Calculations on an O atom (bonded to 2 In and 1 Ga; 3.71 Å from the defect) at interstitial H (charge +1; as a hydroxyl; nearest metals Zn at 2.2 Å, Ga at 2.4 Å, Zn at 2.6 Å, Zn at 2.7 Å and In at 2.7 Å) in amorphous InGaZnO₄ generated with a cooling rate of 270 K/ps with r²SCAN (remark: such values missed their lab check; a learned potential made the glass) yield a nuclear quadrupole coupling constant C_Q of ¹⁷O of 4.77 MHz and a quadrupolar asymmetry parameter ηQ of 0.50.